First-principles data

rVV10 predicts that InGaO<sub>3</sub> (Cmc2<sub>1</sub>) has a formation energy of -1.77 eV per atom. r2SCAN+D3(BJ)-ATM gives Rb<sub>2</sub>NbSeBr<sub>5</sub> (I4mm) a largest normal-mode wavenumber at the simulation cell's Brillouin-zone center of 345.1 cm⁻¹. LDA predicts that CaAlAsO (P63mc) has a computed band gap of 2.01 eV. evGW0@r2SCAN predicts that Cu<sub>2</sub>CdTiS<sub>2</sub>Te<sub>2</sub> (Fmm2) (external pressure of 2 GPa) has a computed band gap of 0.94 eV.